Computed values

compound	case	functional	remark	result
RuH2(PF3)4* → RuH(PF3)4* + H* step on Al-terminated RuAl(100) at a CH3 precoverage of 2.5 nm⁻²	lateral cell area: 1.61 nm²	harmonic transition-state theory on RPBE//rev-vdW-DF2	an adsorbed state may be short-lived; only an estimate, as no saddle converged; may be too fast, as any rise to the separated fragments isn't counted; the reactant is unbound in this method, so this means little	log10 of the rate constant of the forward reaction in s⁻¹ at 200 °C 7.1; log10 of the rate constant of the forward reaction in s⁻¹ at 300 °C 8.0; log10 of the rate constant of the forward reaction in s⁻¹ at 400 °C 8.7
elementary step Al(CH3)2Cl* → Al(CH3)Cl* + CH3* on NiAl(110) (Al/Ni termination) precovered with 3.2 PF3 per nm²	lateral cell area: 0.94 nm²	harmonic transition-state theory on optB88-vdW//rev-vdW-DF2	the same calculation in rev-vdW-DF2 missed its lab check on clean surfaces' barriers; it may split as it lands; may be too fast, as any rise to the separated fragments isn't counted	log10 of the rate constant of the forward reaction in s⁻¹ at 200 °C 7.9; log10 of the rate constant of the forward reaction in s⁻¹ at 300 °C 8.7; log10 of the rate constant of the forward reaction in s⁻¹ at 400 °C 9.2
reaction Ru(acac)3* + O* → Ru(CH3C(O)CHC(CH2)O)(acac)2* + OH* on Ru(0001) precovered with 5.0 O per nm²	1.59 nm² cell, acac: acetylacetonate	harmonic transition-state theory on r2SCAN+rVV10//rev-vdW-DF2	the same calculation in rev-vdW-DF2 missed its lab check on clean surfaces' barriers; may be too fast, as any rise to the separated fragments isn't counted	log10 k_fwd (s⁻¹ per site, unit coverages) at 200 °C 0.4; log10 k_fwd (s⁻¹ per site, unit coverages) at 300 °C 2.6; log10 k_fwd (s⁻¹ per site, unit coverages) at 400 °C 4.1
CNH2* dissociating to CNH* + H* on Al/Cu-terminated θ-CuAl2(101)	-	harmonic transition-state theory on optB88-vdW//rev-vdW-DF2	the same calculation in rev-vdW-DF2 missed its lab check on barriers	log10 of the rate constant of the forward reaction in s⁻¹ at 200 °C 4.6; log10 of the rate constant of the forward reaction in s⁻¹ at 300 °C 6.1; log10 of the rate constant of the forward reaction in s⁻¹ at 400 °C 7.2; lg(k_rev/s⁻¹) at 300 °C, site-normalised, unit coverages 3.5
the reaction (CH3)2NNH2* → N(CH3)2* + NH2* on Mo(110) precovered with 10.7 F per nm²	1.12 nm² cell	harmonic transition-state theory on RPBE//rev-vdW-DF2	the layer rearranges into a higher form than its reference, and a lower one may exist; the layer has a lower arrangement that the search missed; may be too fast, as any rise to the separated fragments isn't counted	log10 of the rate constant of the forward reaction in s⁻¹ at 200 °C 7.4; log10 of the rate constant of the forward reaction in s⁻¹ at 300 °C 8.5; log10 of the rate constant of the forward reaction in s⁻¹ at 400 °C 9.3
SiH3Cl* → SiH3* + Cl* on tetragonal MoSi2(112), Si-terminated, 9.7 CO nm⁻² precoverage	lateral cell area: 1.24 nm²	harmonic transition-state theory on RPBE//rev-vdW-DF2	the surface itself rearranges; the layer rearranges into a lower form than its reference; an adsorbed state may be short-lived; the layer has a lower arrangement that the search missed; counts from the reactant's rearranged layer; the top may be too high, as its layer is in a higher form than the reactant's; may include a further rebuilding of the surface; only an estimate, as no saddle converged; the reactant is unbound in this method, so this means little	log10 of the rate constant of the forward reaction in s⁻¹ at 200 °C -17.1; log10 of the rate constant of the forward reaction in s⁻¹ at 300 °C -12.2; log10 of the rate constant of the forward reaction in s⁻¹ at 400 °C -8.7
loss of CH3C(CH2)CH3 from adsorbed Zr(CH3C(CH2)CH3)Cl3, giving ZrCl3* + CH3C(CH2)CH3* on Al-terminated D023-ZrAl3(110)	-	harmonic transition-state theory on RPBE//rev-vdW-DF2	-	log10 of the rate constant of the forward reaction in s⁻¹ at 200 °C 2.4; log10 of the rate constant of the forward reaction in s⁻¹ at 300 °C 4.4; log10 of the rate constant of the forward reaction in s⁻¹ at 400 °C 5.8; lg(k_rev/s⁻¹) at 300 °C, site-normalised, unit coverages 5.5
reaction Rh(EtCp)(cod)* → Rh(cyclo[CH2CH2CHCHCH2CHCHCH])(EtCp)* + H* on Rh(111) precovered with 7.6 O per nm²	1.57 nm² cell, cod: 1,5-cyclooctadiene	harmonic transition-state theory on RPBE//rev-vdW-DF2	includes a transfer of charge that depends on the cell, and is probably overstated; the layer has a lower arrangement that the search missed; the layer rearranges into a higher form than its reference, and a lower one may exist; the search may have missed a lower arrangement of the layer; may be too fast, as any rise to the separated fragments isn't counted; the reactant is unbound in this method, so this means little	log10 of the rate constant of the forward reaction in s⁻¹ at 200 °C -3.5; log10 of the rate constant of the forward reaction in s⁻¹ at 300 °C -0.8; log10 of the rate constant of the forward reaction in s⁻¹ at 400 °C 1.1
reaction Co(acac)3* → Co(CH3C(O)CHC(CH2)O)(acac)2* + H* on Si-terminated CoSi2(111) precovered with 5.4 Cl per nm²	1.49 nm² cell, acac: acetylacetonate	harmonic transition-state theory on r2SCAN+rVV10//rev-vdW-DF2	the same calculation in rev-vdW-DF2 missed its lab check on clean surfaces' barriers; may be too fast, as any rise to the separated fragments isn't counted	log10 of the rate constant of the forward reaction in s⁻¹ at 200 °C 4.6; log10 of the rate constant of the forward reaction in s⁻¹ at 300 °C 6.1; log10 of the rate constant of the forward reaction in s⁻¹ at 400 °C 7.1
reaction Hf(NH2)CpCl* → Hf(NH2)Cl* + (Cp)* on Hf/N-terminated HfN(100)	-	harmonic transition-state theory on r2SCAN+rVV10//rev-vdW-DF2	the same calculation in rev-vdW-DF2 missed its lab check on barriers; a much lower path may exist	log10 of the rate constant of the forward reaction in s⁻¹ at 200 °C -1.2; log10 of the rate constant of the forward reaction in s⁻¹ at 300 °C 1.3; log10 of the rate constant of the forward reaction in s⁻¹ at 400 °C 3.0; lg(k_rev/s⁻¹) at 300 °C, site-normalised, unit coverages 3.3
elementary step SiH3CH3* → CH3* + SiH3* on NiSi(111) (Ni/Si termination) precovered with 1.9 Cp per nm²	lateral cell area: 1.54 nm²	harmonic transition-state theory on optB88-vdW//rev-vdW-DF2	the same calculation in rev-vdW-DF2 missed its lab check on clean surfaces' barriers; an adsorbed state may be short-lived; only an estimate, as no saddle converged	log10 of the rate constant of the forward reaction in s⁻¹ at 200 °C -1.1; log10 of the rate constant of the forward reaction in s⁻¹ at 300 °C 0.9; log10 of the rate constant of the forward reaction in s⁻¹ at 400 °C 2.3
the reaction CH3CH2I* → CH3CHI* + H* on Ir(111) precovered with 3.1 acac per nm²	1.61 nm² cell, acac: acetylacetonate	harmonic transition-state theory on rev-vdW-DF2	this method missed its lab check on clean surfaces' barriers; the layer has a lower arrangement that the search missed; the layer rearranges into a higher form than its reference, and a lower one may exist; the search may have missed a lower arrangement of the layer	log10 of the rate constant of the forward reaction in s⁻¹ at 200 °C -8.6; log10 of the rate constant of the forward reaction in s⁻¹ at 300 °C -5.1; log10 of the rate constant of the forward reaction in s⁻¹ at 400 °C -2.6; log10(sr) at 300 °C, with sr the reactive sticking coefficient without blocking by the layer -18.6
the reaction Ti(N(CH3)2)2Cl2* → Ti(CH3NCH2)(N(CH3)2)Cl2* + H* on Si-terminated C54-TiSi2(111) precovered with 3.7 N(CH3)2 per nm²	1.36 nm² cell	harmonic transition-state theory on RPBE//rev-vdW-DF2	may be too fast, as any rise to the separated fragments isn't counted; the reactant is unbound in this method, so this means little	log10 of the rate constant of the forward reaction in s⁻¹ at 200 °C -6.4; log10 of the rate constant of the forward reaction in s⁻¹ at 300 °C -3.1; log10 of the rate constant of the forward reaction in s⁻¹ at 400 °C -0.8
CH3OH* → CH2OH* + H* on the Al-terminated Ni2Al3(10-11) surface	-	harmonic transition-state theory on rev-vdW-DF2	this method missed its lab check on barriers	log10 of the rate constant of the forward reaction in s⁻¹ at 200 °C -1.0; log10 of the rate constant of the forward reaction in s⁻¹ at 300 °C 1.2; log10 of the rate constant of the forward reaction in s⁻¹ at 400 °C 2.7; lg(k_rev/s⁻¹) at 300 °C, site-normalised, unit coverages -3.4; log10 of the reactive sticking coefficient at 300 °C -7.2
reaction Al(iPr-amd)(C2H5)* → Al(C2H5)* + iPr-amd* on Al/Cu-terminated η2-CuAl(001) (axes b < c < a)	iPr-amd: N,N'-diisopropylacetamidinate	harmonic transition-state theory on rev-vdW-DF2	this method missed its lab check on barriers; a much lower path may exist	log10 of the rate constant of the forward reaction in s⁻¹ at 200 °C 1.3; log10 of the rate constant of the forward reaction in s⁻¹ at 300 °C 3.7; log10 of the rate constant of the forward reaction in s⁻¹ at 400 °C 5.4; lg(k_rev/s⁻¹) at 300 °C, site-normalised, unit coverages 4.5
the reaction AlH2(iPr-amd)* → AlH(iPr-amd)* + H* on Co(0001)	iPr-amd: N,N'-diisopropylacetamidinate	harmonic transition-state theory on rev-vdW-DF2	this method missed its lab check on barriers	log10 of the rate constant of the forward reaction in s⁻¹ at 200 °C 12.6; log10 of the rate constant of the forward reaction in s⁻¹ at 300 °C 12.6; log10 of the rate constant of the forward reaction in s⁻¹ at 400 °C 12.6; lg(k_rev/s⁻¹) at 300 °C, site-normalised, unit coverages 13.1
SiI3* dissociation to SiI2* + I* on the (100) face of Ni-terminated δ-Ni2Si, axes chosen so that b < a < c, carrying 13.4 Si per nm²	lateral cell area: 1.05 nm²	harmonic transition-state theory on rev-vdW-DF2	this method missed its lab check on clean surfaces' barriers; the surface itself rearranges	log10 of the rate constant of the forward reaction in s⁻¹ at 200 °C 7.8; log10 of the rate constant of the forward reaction in s⁻¹ at 300 °C 8.7; log10 of the rate constant of the forward reaction in s⁻¹ at 400 °C 9.3; lg(k_rev/s⁻¹) at 300 °C, site-normalised, unit coverages 4.1
the reaction Ti(CH3CH(CH3)O)2* + H* → Ti(CH3CH(CH3)O)* + CH3CH(CH3)OH* on Si/Ti-terminated Ti5Si3(0001)	-	harmonic transition-state theory on RPBE//rev-vdW-DF2	the program warned about an electronic state	log10 k_fwd (s⁻¹ per site, unit coverages) at 200 °C -17.7; log10 k_fwd (s⁻¹ per site, unit coverages) at 300 °C -12.2; log10 k_fwd (s⁻¹ per site, unit coverages) at 400 °C -8.3; lg(k_rev/s⁻¹) at 300 °C, site-normalised, unit coverages 7.0